DFT results

PBEsol gives BiAs3Se2Te4 in Imm2, orthorhombic a density of states within about 0.2 eV of the Fermi energy of 0.513 states/eV per atom.
PBE+D3 gives Si5C3Ge2 in R3m, rhombohedral a density of states within about 0.2 eV of the Fermi energy of 0.235 states/eV per atom.
LDA+SOC predicts that Sr2Ti2As2OF2 in I4/mmm, tetragonal has a density of states within about 0.2 eV of the Fermi energy of 0.433 states/eV per atom.
r2SCAN predicts that CuGeSb2Se5 in P3m1, trigonal has a density of states within about 0.2 eV of the Fermi energy of 0.442 states/eV per atom.
r2SCAN gives NaBaNbBiO6 in F-43m, cubic (at 8 GPa) a density of states within about 0.2 eV of the Fermi energy of 0.162 states/eV per atom.
PBEsol predicts that Pb3GeSn2 in Imm2, orthorhombic has a density of states within about 0.2 eV of the Fermi energy of 0.234 states/eV per atom.
AM05+SOC gives B2 ScRu in Pm-3m (+3% uniaxial strain along [110], other dimensions held) a density of states within about 0.2 eV of the Fermi energy of 0.967 states/eV per atom and a ⟨vF⟩ of 4.913 10⁵ m/s.
rSCAN gives AuAg3In in R3m (-0.75% biaxial strain in the (0001) plane) (remark: doubtful) a density of states within about 0.2 eV of the Fermi energy of 0.317 states/eV per atom.
PBEsol predicts that diindium monoxide in Pn-3m, cubic has a density of states within about 0.2 eV of the Fermi energy of 0.505 states/eV per atom, a second-order elastic constant C11 of 78.18 GPa, a second-order elastic constant C12 of 48.57 GPa and a second-order elastic constant C44 of -7.67 GPa.
LDA gives MoReS3Se in P3m1, trigonal a density of states within about 0.2 eV of the Fermi energy of 0.605 states/eV per atom and a maximum local spin moment of 0.000 μB.
PBEsol gives NiMg in Pm-3m, cubic a density of states within about 0.2 eV of the Fermi energy of 0.584 states/eV per atom.
PBEsol predicts that TiNbO4 in I-4m2, tetragonal has a density of states within about 0.2 eV of the Fermi energy of 0.633 states/eV per atom, a spin polarization around the Fermi energy of 52.17 %, a maximum local spin moment of 0.392 μB and a total energy with respect to the I41/a structure of -67.99 meV per atom.
PBE predicts that Ag5CdSn2 in Pmm2, orthorhombic (+2% uniaxial strain along [100]) has a density of states within about 0.2 eV of the Fermi energy of 0.263 states/eV per atom.
r2SCAN gives LuCdGe in P63mc, hexagonal a density of states within about 0.2 eV of the Fermi energy of 0.354 states/eV per atom.
PBE gives metallic silver in Im-3m, cubic a density of states within about 0.2 eV of the Fermi energy of 0.288 states/eV per atom, a ⟨vF⟩ of 13.72 10⁵ m/s, a second-order elastic constant C11 of 82.46 GPa, a second-order elastic constant C12 of 91.45 GPa and a second-order elastic constant C44 of 52.83 GPa.
PBE gives HfSeTe in P3m1, trigonal (-3% uniaxial strain along [1-100]) a density of states within about 0.2 eV of the Fermi energy of 0.233 states/eV per atom and a ⟨vF⟩ of 4.678 10⁵ m/s.